Computed values

[LDA] SnPb3Se3Te [Pm]: V/N = 28.2 Å3/atom
[PET-OMat-S (machine-learned potential)] As1 Ga3 P2 [Cc], (001)-plane biaxial strain: -1%: strain energy per atom = 2.344 meV atom⁻¹, average in-plane stress (tensile positive) = -1.734 GPa
[PET-OMAD-S (machine-learned potential)] Nb1 Ru2 Ta1 [P4/mmm]: bulk elastic modulus = 236 GPa
[PBEsol] ThGeSe [I4/mmm], +1.2% uniaxial strain along [100]: strain energy per atom = 1.262 meV atom⁻¹, axial stress under uniaxial loading (tensile positive) = 1.488 GPa